DFT results

Calculations on P substituting for S (site 6 of 9) in monoclinic TaS3 (P21/m) (1 in 36) with r2SCAN (remark: doubtful: it includes the strain energy of another functional's geometry) yield a substitutional energy of 1.14 eV.
Calculations on a substitutional indium impurity at the molybdenum site (site 2 of 2) in MoN (molybdenum mononitride) (No. 194) (site fraction 1/16) with PET-OMAD-S (machine-learned potential) yield a substitutional energy of 3.03 eV.
With r2SCAN+rVV10, we obtain for Ta substituting for Ti in TiSnS2Se2 (P3m1) (1 in 4) a substitutional energy of 1.06 eV.
Calculations on a substitutional germanium impurity at the silicon site (12-fold site) in TiSi₂ (titanium disilicide) (No. 15) (site fraction 1/20) with LDA (remark: doubtful: it includes the strain energy of another functional's geometry) yield a substitutional energy of 0.30 eV.
Calculations on a substitutional nitrogen impurity at the oxygen site (next to 2 Al and 2 Sc) in ScAlO₃ (scandium orthoaluminate) (No. 155) (site fraction 1/24) with PBE yield a substitutional energy of 5.59 eV.
Calculations on a substitutional sulfur impurity at the phosphorus site (4-fold site) in orthorhombic tungsten diphosphide (site fraction 1/24) with MACE-MPA-0 (machine-learned potential) yield a substitutional energy of 0.52 eV.
With PBEsol, we obtain for Cu substituting for Zn (site 2 of 2) in Cd2HgZn2S5 (R3m) (1 in 8) a substitutional energy of 1.74 eV.
Calculations on a substitutional arsenic impurity at the oxygen site (site 2 of 3) in TiSi₃O₈ (No. 71) (site fraction 1/24) with SevenNet-l3i5+D3(BJ) (machine-learned potential) yield a substitutional energy of 9.35 eV.
With PBE+D3, we obtain for Li substituting for Zn (site 1 of 4) in MgZn2O3 (Cm) (1 in 12) (remark: doubtful: it includes the strain energy of another functional's geometry) a substitutional energy of 0.61 eV.
With MACE-MPA-0 (machine-learned potential), we obtain for As substituting for S in zinc-blende ZnS (F-43m) (1 in 16) a substitutional energy of 2.05 eV.
With PET-OMat-S (machine-learned potential), we obtain for a substitutional cobalt impurity at the nickel site in PtNiSi₂ (No. 31) (site fraction 1/8) a substitutional energy of -0.19 eV.
With PBE, we obtain for a substitutional selenium impurity at the arsenic site (site 4 of 4) in ordered Ga₀.₅Al₀.₅As (No. 1) (site fraction 1/16) (remark: doubtful: it includes the strain energy of another functional's geometry) a substitutional energy of 0.41 eV.